DFT results

| Formula | Symmetry | System | Theory | Formation energy for EF in the middle of the band gap [eV] |
|---|---|---|---|---|
| HgCd3Te4 | I-42m | F on Te's site, in the growth that favours it most | r2SCAN+rVV10 with HSE06 band edges | 1.39 |